formula & symmetry & case & method & remark & theoretical bandgap [eV] & experimental value \\
\hline
ordered Si₀.₂₅Ge₀.₇₅O₂ & #3 & - & DD-RSH-CAM & - & 6.4 & - \\
BiInRb₂I₆ & #146 & at 4 GPa & DFT-PBEsol & - & 1.2 & - \\
In₄PAsSb₂ & #25 & - & hybrid DFT (HSE06) & - & 0.3 & - \\
IrRb₄O₄ & #12 & - & hybrid DFT (HSE06) & - & 2.3 & - \\
Sc3SbSe2 & Immm & at 0.5 GPa & DFT (LDA) & - & 0.0 & - \\
Ga₂Ag₂SeSTe₂ & #1 & - & DFT-PBEsol & - & 0.4 & - \\
Bi₂PbS₄ & #166 & - & M05 & - & 2.3 & - \\
Ga₃Rh₃W₂VTi₃ & #44 & - & PBEsol+DMFT & not the ground state & 0.0 & - \\
Cu2CoI4 & I-42m & - & HISS & - & 3.2 & - \\
CaHe₂ZrF₆ & #225 & - & hybrid DFT (HSE06) & - & 9.2 & - \\
HfVI6 & C2/m & - & r2SCAN+D3(BJ) & - & 1.5 & - \\
GaCoMg & #107 & - & HISS & - & 0.0 & - \\
NbTaLi₂O₆ & #38 & +1% biaxial strain in the (001) plane & AM05 & - & 3.3 & - \\
LuAgSSe & R-3m & -1.5% biaxial strain in the (11-20) plane & hybrid DFT (HSE06) & - & 2.3 & - \\
BaMgAlSn2 & I-4m2 & +2.25% shear strain between [001] and [100] & hybrid DFT (HSE06) & - & 0.0 & - \\
BeAg2GeS4 & I-4 & +1.12% shear strain between [110] and [001] & DFT (LDA) & - & 1.3 & - \\
B₂NP & #122 & at 3 GPa & M08-SO & - & 5.8 & - \\
SnGaAuS₄ & #82 & - & RS-DDH & - & 1.8 & - \\
AlGa₄P₄As & #44 & +0.8% biaxial strain in the (010) plane & hybrid DFT (HSE06) & - & 2.1 & - \\
WMoC2 & Amm2 & - & WC & - & 0.0 & WMoC2 (hexagonal, P-6m2): band gap = 0 eV (a metal, no gap) \\
SrPbBa₂O₄ & #123 & - & TM & - & 1.7 & - \\
K₂SeO₄ & #139 & on the lattice of K2TeO4 & hybrid DFT (HSE06) & - & 1.3 & - \\
Fe₂P₂O₇ & #12 & - & hybrid DFT (HSE06) & doubtful: the run may have ended in a false, metastable or unconverged electronic or spin state & 1.0 & - \\
Al₂In₂CaBaTe₈ & #89 & -2% biaxial strain in the (001) plane & hybrid DFT (HSE06) & - & 1.3 & - \\